With TASK, we obtain for a Zn vacancy near the interface of amorphous Al2O3 on ZnO(11-20) (2.3 Å into the ZnO from interface 1) (remark: one site in one model; a metastable level in HSE06; the same calculation in HSE06 missed its lab check) a thermodynamic charge-state transition energy (+1/0) from the valence band top of ZnO of 0.31 eV.